compound & case & functional & remark & result \\
\hline
amorphous indium gallium zinc oxide with an atomic ratio of In:Ga:Zn = 2:1:2 & O atom (bonded to 2 Ga and 1 Zn at 1.84 to 1.96 Å), melt-quench model no. 3, without defects & LAK on r2SCAN geometries & such values missed their lab check; a learned potential made the glass & ¹⁷O C_Q 4.15 MHz \\
B2 RhBe & geometry optimized at the r²SCAN level & PBEsol + Boltzmann transport with a constant mean free path & the same calculation in r2SCAN missed its lab check & ordinary low-field Hall coefficient RH at 295 K (negative for electrons) 1.39 ×10⁻¹⁰ m³/C \\